Calculated properties

With GGA-PBEsol, we obtain for the band of the torsion of OH bonded to Hf (one mode per cell) at the reacting site before the step Hf-O-H* + Hf(NMe2)4 → Hf-O-Hf(NMe2)3* + HNMe2 (earlier: HfCl4 binds at O-H and loses Cl as HCl, then H2O replaces the grafted group's Cl with OH, releasing HCl (three times)) on (101) surface of α-cristobalite SiO2 with 4.9 Q³ silanols/nm² (slab model with a cell area of 1.6 nm²) (remark: not checked against measurements; less sure, as it couples to atoms that were held) an out-of-plane IR intensity per cell of 12 km/mol.